First-principles data

Q: What does r²SCAN give for a cobalt dopant on a nickel site (Co_{Ni}) in rhombohedral NiFeSb [R3m] (1 out of 8)?
A: The substitution energy is 0.18 eV.

Q: What does r²SCAN give for the (11-20) rhombohedral dibarium nitride surface [R-3m] (film thickness 7.9 Å)?
A: The workfunction is 1.85 eV.

Q: What does GGA-PBEsol give for a neutral hafnium monovacancy (V_{Hf}) in a sheet of Hf2ZrS6 (36-atom simulation cell) (remark: doubtful: the cell's symmetry or starting geometry may have kept it from a lower structure)?
A: The workfunction is 6.51 eV.

Q: What does GGA-PBEsol give for Se substituting for Cl (next to 3 Hf and 3 N) in a sheet of HfZrN2Cl2 (1 in 8)?
A: The length of lattice vector a is 3.571 Å, the thickness between the outermost atoms is 6.317 Å, the average distance from the dopant site to its 6 nearest neighbors is 2.969 Å and the per-atom area change ΔA/A0 is 0.058 %.

Task: estimate the PET-OMat-S (machine-learned potential) result for MnAu2Al [Fm-3m].
Answer: mean atomic volume 16.2 Å^3/atom

Task: estimate the GGA-PBE result for the (010) MnP-type chromium monophosphide surface (film thickness 9.1 Å) (remark: doubtful).
Answer: computed bandgap 0.00 eV

Q: What does optB88-vdW give for a thin (10-10)-oriented layer of PtSn (t ≈ 7 Å, outermost Sn atoms replaced with Ge)?
A: The electronic density of states near the Fermi level (within about 0.2 eV) is 0.553 states/eV per atom.

Q: What does GGA-PBEsol give for a neutral Si vacancy (site 5 of 5) in SnGeSi14 [P-42m] (32-atom cell)?
A: The mean outward relaxation of the nearest neighbours around the defect is -0.427 Å and the maximum atomic displacement in the host lattice is 0.450 Å.

Task: estimate the GGA-PBE result for monoclinic Co2AgCu4 [C2/m].
Answer: total magnetic moment per atom 0.47 μB per atom

Task: estimate the GGA-PBEsol result for a neutral Ti vacancy in TiAl [P-6m2] (36-atom cell).
Answer: mean outward relaxation of the nearest neighbours around the defect 0.026 Å and maximum atomic displacement in the host lattice 0.059 Å

Q: What does PBE+D3(BJ) give for a neutral antimony self-interstitial (Sb_{i}) in trigonal Bi3Sb3Te4Se2 [P3m1] (36-atom supercell, elemental reference states) (remark: doubtful)?
A: The E_f is 2.17 eV.

Task: estimate the PBE+D3(BJ) result for a neutral antimony monovacancy (V_{Sb}) (site 3 of 4) in triclinic Sb4Se3Te3 [P1] (30-atom simulation cell).
Answer: computed E_gap (HOMO-LUMO) 0.000 eV